According to PBEsol, Mg<sub>2</sub>SiSe<sub>4</sub> [No. 121] has a heat of formation of -0.86 eV atom⁻¹.

At the r2SCAN+D3(BJ) level, WSTe [No. 187] shows a density ρ of 8.900 g/cm³, a mean nearest-neighbour distance of 2.569 Å, a cell parameter a of 3.333 Å, a c lattice constant of 13.32 Å and a mean distance between the tungsten site and the 6 closest atoms of 2.569 Å.

According to LDA, BaMg2P2 [Fddd] has an average volume per atom of 24.2 Å3/atom.

According to PBEsol, Si<sub>3</sub>C [No. 156] (pressurized to 15 GPa) has a basal-plane ρλ of 8.636 10⁻¹⁶ Ω m² and a ρλ product along [001] of 12.97 10⁻¹⁶ Ω m².